Calculated properties

Within LDA, Zn2SnGeO6 in R3 (remark: doubtful: it includes the strain energy of another functional's geometry) is found to have a heat of formation of -1.9 eV/atom.